r²SCAN run on hexagonal Y3Ni2RhGa3 (P-62m), no spin finished: bulk modulus B = 105 GPa
HSE run on spinel cobalt ferrite finished: theoretical direct band gap = 2.45 eV, density ρ = 5.20 g/cc [experiment: density = 5300 kg/m³ (literature input to plate model)]
HSE run on hexagonal InAl2P3 (P61) finished: theoretical direct band gap = 2.71 eV, density ρ = 3.29 g/cc
r2SCAN+U run on triclinic Ca2FeWO6 (P-1) finished: largest atomic magnetic moment = 3.91 Bohr magnetons, μ_0M_s = 0.00 T, lowest energy among non-FM spin configurations, referenced to FM = -75 meV per magnetic atom